Calculated properties

formula; system; theory; remark; result
aqueous ligand exchange [InI(H₂O)₅]²⁺ + I⁻ → [InI₂(H₂O)₄]⁺ + H₂O; -; r2SCAN-D4/SMD//B3LYP-D4 with 12 explicit outer waters; "the same calculation in ωB97M-V/SMD missed its lab check; the method's mean absolute error on like measurements is 2.9 log units"; base-10 logarithm of the binding constant K at 25 °C 0.0
F diffusion along the Σ7 (321)[-111] symmetric tilt grain boundary in bcc W; -; RPBE; the same calculation in r2SCAN missed its lab check; energy of the segregated solute minus that at its most stable site in bulk W -2.89 eV
the reaction SiI2N(CH3)2* → N(CH3)2* + SiI2* on Si-terminated Mo5Si3(110); -; RPBE//rev-vdW-DF2; -; intrinsic activation energy of the surface step, from the adsorbed reactant 0.30 eV
monoclinic ZrO₂; N_O-Ca_Zr pair, charge +2, spin 1/2, on the O site with 3 Zr at a mean 2.09 Å, about C1 symmetry, nucleus: Zr with 7 O at 2.03 to 2.27 Å and 1 N at 2.58 Å, 2.58 Å from the atom with the most spin; r2SCAN on HSE06 geometries; -; "e²qQ/h (⁹¹Zr) 36.2 MHz; atomic spin population (Voronoi partitioning) 0.003 electrons"
zinc blende ZnO with Na on 16.7% of the cation sites and Ga on 16.7% of the cation sites; stress-free, one quasi-random Zn32Na8Ga8O48 cell; DFT (LDA); not checked against measurements; energy relative to the wurtzite phase -0.8 meV per formula unit
Si(111), with one OH on each top Si atom; ordered monolayer of the aminosilane C10H17NSi (O-H* + R-SiMe2(NMe2) → O-SiMe2R* + HNMe2, R = phenyl); r2SCAN+rVV10 on rev-vdW-DF2 geometries; "not checked against measurements; a small difference, which magnifies errors; at one density or more, includes a rearrangement of the surface"; grafting energy per additional molecule between grafting densities of 2.61 and 3.13 nm⁻² (negative = favourable) 0.6 eV
a shorted capacitor of tetragonal (P4mm) PbZr0.5Ti0.5O3 (001) between Pd(001) electrodes; 16 cation planes thick, ending in (Zr,Ti)O2 below and PbO above, ordered alloy, fcc Pd strained to fit the film, single domain; LDA on r2SCAN+rVV10 geometries; "not checked against measurements; sensitive to the k-mesh; sensitive to spin; an interface reacted; such voltages were far off in lab checks, mostly with the wrong sign"; built-in voltage (ΦBn,top − ΦBn,bottom)/q at D = 0 0.74 V
V_As defect in the vicinity of the interface between Al₂O₃ and the Ga-terminated (001) surface of GaAs; IF 1, upper cation-terminated (001) GaAs face against Al₂O₃, depth 7.6 Å in GaAs, NN: 4 Ga; DFT-HSE06; "one site in one model; the defect moves or rebonds away from this site; not converged with the cell's size; this method missed its lab check"; "-1/-3 CTL relative to the GaAs VBM 0.98 eV; (-1/-3) charge transition level below the CBM of GaAs 0.27 eV; trap energy ET − EV for the -1/-3 transition, with respect to the a-Al₂O₃ valence band 3.71 eV; (-1/-3) charge transition level below the CBM of amorphous Al₂O₃ 1.73 eV"
an O vacancy with added S near the interface of amorphous ZrO2 on amorphous Al2O3; 0.1 Å into the amorphous Al2O3 from interface 1; TASK; "one site in one model; a metastable level in HSE06; the same calculation in HSE06 missed its lab check"; "trap energy ET − EV for the +2/+1 transition, with respect to the a-ZrO₂ valence band 2.25 eV; trap energy ET − EV for the +1/0 transition, with respect to the a-ZrO₂ valence band 0.88 eV"
bare Co(0001); "Cl atom (bonded to 3 Co of the surface; one of 2 alike) of reacted AlMeCl2 (split into CH3Al (on Co) and 2 × Cl (on Co)), coverage 1.19 per nm²"; RPBE ΔSCF on r2SCAN+rVV10 geometries; "its lab check passed, but had no case like this; other products may be lower"; BE(Cl 2p3/2) relative to the Fermi edge with single-line experimental calibration 198.76 eV
the gas-phase abstraction Rh(EtCp)(cod) + CH3 → Rh(cyclo[C(CHCH3)CHCHCHCH])(cod) + CH4; cod: 1,5-cyclooctadiene; ωB97M-V//ωB97X-D3(BJ); -; "Eckart tunneling correction factor for the highest transition state at 100 °C 7.5; Eckart tunneling correction factor for the highest transition state at 200 °C 3.3; Eckart tunneling correction factor for the highest transition state at 300 °C 2.2; Eckart tunneling correction factor for the highest transition state at 400 °C 1.8"
monoclinic HfO₂(1̄11) fluorinated to 18.3 F atoms/nm²; "Cl atom (in a molecule with no bond to the surface; bonded to 2 F) of intact adsorbed ClF3, surface coverage 0.76 nm⁻²"; r2SCAN on r2SCAN+rVV10 geometries; "the surface is metastable, as it has a lower form; partly dissociated, with a bond stretched by over 18%; a bond of the surface opens; less sure, as electrons probably drifted into a level that the hole pulls down; a charge-transfer final state, so the main line may lie higher"; "Bader charge of Cl with the core hole (hole charge included) 1.29 e; adsorbate's uptake of Bader electrons in response to core ionisation (overstates the charge transfer) 0.52"